First-principles data

Q: What does r²SCAN+rVV10 give for amorphous Ge–Te–S (47 at.% Ge, 23 at.% Te and 30 at.% S) (remark: a learned potential made the glass; this method failed its lab check; its conductivities tend to be low)?
A: The Allen-Feldman thermal conductivity at 600 K is 0.192 W/m·K.

Q: What does r²SCAN+rVV10 give for amorphous Zn$_{0.66}$Ga$_{0.34}$O$_{x}$ (remark: a learned potential made the glass; this method failed its lab check; its conductivities tend to be low)?
A: The Allen-Feldman thermal conductivity at 100 K is 0.463 W/m·K, the Allen-Feldman thermal conductivity at 150 K is 0.588 W/m·K, the Allen-Feldman thermal conductivity at 200 K is 0.669 W/m·K, the Allen-Feldman thermal conductivity at 250 K is 0.724 W/m·K, the Allen-Feldman thermal conductivity at 400 K is 0.807 W/m·K and the Allen-Feldman thermal conductivity at 500 K is 0.832 W/m·K.

Task: estimate the r²SCAN+rVV10 result for amorphous ZrAlO$_{x}$ (Zr:Al = 84:16) (remark: a learned potential made the glass; this method failed its lab check; its conductivities tend to be low).
Answer: Allen-Feldman thermal conductivity at 100 K 0.484 W/m·K, Allen-Feldman thermal conductivity at 150 K 0.700 W/m·K, Allen-Feldman thermal conductivity at 200 K 0.855 W/m·K, Allen-Feldman thermal conductivity at 250 K 0.964 W/m·K, Allen-Feldman thermal conductivity at 400 K 1.14 W/m·K and Allen-Feldman thermal conductivity at 500 K 1.19 W/m·K

Task: estimate the r²SCAN+rVV10 result for amorphous Ti$_{0.52}$La$_{0.36}$Al$_{0.12}$O$_{x}$ (remark: a learned potential made the glass; this method failed its lab check; its conductivities tend to be low).
Answer: Allen-Feldman thermal conductivity at 100 K 0.413 W/m·K, Allen-Feldman thermal conductivity at 150 K 0.586 W/m·K, Allen-Feldman thermal conductivity at 200 K 0.714 W/m·K, Allen-Feldman thermal conductivity at 250 K 0.806 W/m·K, Allen-Feldman thermal conductivity at 400 K 0.957 W/m·K and Allen-Feldman thermal conductivity at 500 K 1.00 W/m·K

Q: What does r²SCAN+rVV10 give for amorphous Al$_{0.69}$Ti$_{0.31}$O$_{x}$ (remark: a learned potential made the glass; this method failed its lab check; its conductivities tend to be low)?
A: The Allen-Feldman thermal conductivity at 600 K is 1.74 W/m·K.

Q: What does r²SCAN+rVV10 give for amorphous SiMgO$_{x}$ (Si:Mg = 92:8) (remark: a learned potential made the glass; the cells have voids; this method failed its lab check; its conductivities tend to be low)?
A: The Allen-Feldman thermal conductivity at 600 K is 1.14 W/m·K.

Task: estimate the r²SCAN+rVV10 result for amorphous Mg$_{0.36}$Al$_{0.35}$Hf$_{0.29}$O$_{x}$ (remark: a learned potential made the glass; this method failed its lab check; its conductivities tend to be low).
Answer: Allen-Feldman thermal conductivity at 600 K 1.22 W/m·K

Task: estimate the r²SCAN+rVV10 result for amorphous Ga–Ge–Se (13 at.% Ga, 25 at.% Ge and 62 at.% Se) (remark: a learned potential made the glass; this method failed its lab check; its conductivities tend to be low).
Answer: Allen-Feldman thermal conductivity at 100 K 0.159 W/m·K, Allen-Feldman thermal conductivity at 150 K 0.172 W/m·K, Allen-Feldman thermal conductivity at 200 K 0.178 W/m·K, Allen-Feldman thermal conductivity at 250 K 0.181 W/m·K, Allen-Feldman thermal conductivity at 400 K 0.185 W/m·K and Allen-Feldman thermal conductivity at 500 K 0.186 W/m·K

Q: What does r²SCAN+rVV10 give for amorphous Ti$_{0.5}$Bi$_{0.45}$Ge$_{0.05}$O$_{x}$ (remark: a learned potential made the glass; this method failed its lab check; its conductivities tend to be low)?
A: The Allen-Feldman thermal conductivity at 100 K is 0.345 W/m·K, the Allen-Feldman thermal conductivity at 150 K is 0.490 W/m·K, the Allen-Feldman thermal conductivity at 200 K is 0.600 W/m·K, the Allen-Feldman thermal conductivity at 250 K is 0.678 W/m·K, the Allen-Feldman thermal conductivity at 400 K is 0.806 W/m·K and the Allen-Feldman thermal conductivity at 500 K is 0.845 W/m·K.

Q: What does r²SCAN+rVV10 give for amorphous Al53Hf47 oxide (remark: a learned potential made the glass; this method failed its lab check; its conductivities tend to be low)?
A: The Allen-Feldman thermal conductivity at 100 K is 0.382 W/m·K, the Allen-Feldman thermal conductivity at 150 K is 0.567 W/m·K, the Allen-Feldman thermal conductivity at 200 K is 0.716 W/m·K, the Allen-Feldman thermal conductivity at 250 K is 0.829 W/m·K, the Allen-Feldman thermal conductivity at 400 K is 1.02 W/m·K and the Allen-Feldman thermal conductivity at 500 K is 1.08 W/m·K.

Task: estimate the r²SCAN+rVV10 result for amorphous Si-Al-O-N (cation ratio Si:Al = 58:42, N/(N+O) = 0.55) (remark: a learned potential made the glass; this method failed its lab check; its conductivities tend to be low).
Answer: Allen-Feldman thermal conductivity at 600 K 1.62 W/m·K

Task: estimate the r²SCAN+rVV10 result for amorphous As38Ge22Te40 (remark: a learned potential made the glass; this method failed its lab check; its conductivities tend to be low).
Answer: Allen-Feldman thermal conductivity at 600 K 0.141 W/m·K

Task: estimate the r²SCAN+rVV10 result for amorphous Sn$_{0.39}$In$_{0.24}$Ga$_{0.21}$Zn$_{0.16}$O$_{x}$ (remark: a learned potential made the glass; this method failed its lab check; its conductivities tend to be low).
Answer: Allen-Feldman thermal conductivity at 600 K 0.910 W/m·K

Q: What does r²SCAN+rVV10 give for amorphous Sb–Se (44 at.% Sb and 56 at.% Se) (remark: a learned potential made the glass; this method failed its lab check; its conductivities tend to be low)?
A: The Allen-Feldman thermal conductivity at 100 K is 0.156 W/m·K, the Allen-Feldman thermal conductivity at 150 K is 0.167 W/m·K, the Allen-Feldman thermal conductivity at 200 K is 0.171 W/m·K, the Allen-Feldman thermal conductivity at 250 K is 0.173 W/m·K, the Allen-Feldman thermal conductivity at 400 K is 0.176 W/m·K and the Allen-Feldman thermal conductivity at 500 K is 0.176 W/m·K.

Q: What does r²SCAN+rVV10 give for amorphous As–Se (22 at.% As and 78 at.% Se) (remark: a learned potential made the glass; this method failed its lab check; its conductivities tend to be low)?
A: The Allen-Feldman thermal conductivity at 100 K is 0.124 W/m·K, the Allen-Feldman thermal conductivity at 150 K is 0.131 W/m·K, the Allen-Feldman thermal conductivity at 200 K is 0.134 W/m·K, the Allen-Feldman thermal conductivity at 250 K is 0.135 W/m·K, the Allen-Feldman thermal conductivity at 400 K is 0.137 W/m·K and the Allen-Feldman thermal conductivity at 500 K is 0.138 W/m·K.

Task: estimate the r²SCAN+rVV10 result for amorphous SiLiO$_{x}$ (Si:Li = 90:10) (remark: a learned potential made the glass; this method failed its lab check; its conductivities tend to be low).
Answer: Allen-Feldman thermal conductivity at 100 K 0.490 W/m·K, Allen-Feldman thermal conductivity at 150 K 0.687 W/m·K, Allen-Feldman thermal conductivity at 200 K 0.824 W/m·K, Allen-Feldman thermal conductivity at 250 K 0.923 W/m·K, Allen-Feldman thermal conductivity at 400 K 1.10 W/m·K and Allen-Feldman thermal conductivity at 500 K 1.16 W/m·K

Task: estimate the r²SCAN+rVV10 result for amorphous Al-Si-O-N (cation ratio Al:Si = 63:37, N/(N+O) = 0.5) (remark: a learned potential made the glass; this method failed its lab check; its conductivities tend to be low).
Answer: Allen-Feldman thermal conductivity at 600 K 1.75 W/m·K

Q: What does r²SCAN+rVV10 give for amorphous Ge15Te78Se7 (remark: a learned potential made the glass; this method failed its lab check; its conductivities tend to be low)?
A: The Allen-Feldman thermal conductivity at 100 K is 0.122 W/m·K, the Allen-Feldman thermal conductivity at 150 K is 0.126 W/m·K, the Allen-Feldman thermal conductivity at 200 K is 0.128 W/m·K, the Allen-Feldman thermal conductivity at 250 K is 0.128 W/m·K, the Allen-Feldman thermal conductivity at 400 K is 0.129 W/m·K and the Allen-Feldman thermal conductivity at 500 K is 0.129 W/m·K.

Q: What does r²SCAN+rVV10 give for amorphous Ge46S49Te5 (remark: a learned potential made the glass; this method failed its lab check; its conductivities tend to be low)?
A: The Allen-Feldman thermal conductivity at 100 K is 0.188 W/m·K, the Allen-Feldman thermal conductivity at 150 K is 0.209 W/m·K, the Allen-Feldman thermal conductivity at 200 K is 0.219 W/m·K, the Allen-Feldman thermal conductivity at 250 K is 0.225 W/m·K, the Allen-Feldman thermal conductivity at 400 K is 0.232 W/m·K and the Allen-Feldman thermal conductivity at 500 K is 0.234 W/m·K.

Task: estimate the r²SCAN+rVV10 result for amorphous Hf$_{0.67}$Ti$_{0.23}$Nb$_{0.1}$O$_{x}$ (remark: a learned potential made the glass; this method failed its lab check; its conductivities tend to be low).
Answer: Allen-Feldman thermal conductivity at 600 K 1.02 W/m·K

Q: What does r²SCAN+rVV10 give for amorphous Sn$_{0.4}$Ga$_{0.36}$Al$_{0.24}$O$_{x}$ (remark: a learned potential made the glass; this method failed its lab check; its conductivities tend to be low)?
A: The Allen-Feldman thermal conductivity at 600 K is 1.01 W/m·K.

Task: estimate the r²SCAN+rVV10 result for amorphous Si$_{0.5}$Mg$_{0.27}$Y$_{0.23}$O$_{x}$ (remark: a learned potential made the glass; this method failed its lab check; its conductivities tend to be low).
Answer: Allen-Feldman thermal conductivity at 100 K 0.436 W/m·K, Allen-Feldman thermal conductivity at 150 K 0.611 W/m·K, Allen-Feldman thermal conductivity at 200 K 0.730 W/m·K, Allen-Feldman thermal conductivity at 250 K 0.813 W/m·K, Allen-Feldman thermal conductivity at 400 K 0.951 W/m·K and Allen-Feldman thermal conductivity at 500 K 0.998 W/m·K

Q: What does r²SCAN+rVV10 give for amorphous zirconium silicon hafnium titanium oxide (Si/(Zr+Si+Hf+Ti) = 0.35, Hf/(Zr+Si+Hf+Ti) = 0.23, Ti/(Zr+Si+Hf+Ti) = 0.06) (remark: a learned potential made the glass; this method failed its lab check; its conductivities tend to be low)?
A: The Allen-Feldman thermal conductivity at 600 K is 0.905 W/m·K.

Q: What does r²SCAN+rVV10 give for amorphous Si74Sr26 oxide (remark: a learned potential made the glass; this method failed its lab check; its conductivities tend to be low)?
A: The Allen-Feldman thermal conductivity at 600 K is 0.822 W/m·K.